[r2SCAN] Al3Ga3As2Sb4 (C222): density of states N(E) averaged over approximately EF ± 0.4 eV = 0.340 states/eV per atom
[PBEsol] Mn3FeCoGe3 (P6_322): density of states N(E) averaged over approximately EF ± 0.4 eV = 0.911 states/eV per atom, spin polarisation in the vicinity of the Fermi level = -47.36 %, maximum atom-resolved spin moment = 2.838 Bohr magnetons, energy relative to the composition-weighted average of Mn3Fe2Ge3 and Mn3Co2Ge3 in their P63/mcm forms = 17.19 meV/atom